Computed values

With r²SCAN+rVV10, we obtain for Cs2MgI4 in I4/mmm a ρ_calc of 4.21 g/cm^3, an energy above the convex hull of competing phases of 26 meV atom⁻¹ and a crystal binding energy relative to isolated atoms of 2.86 eV atom⁻¹.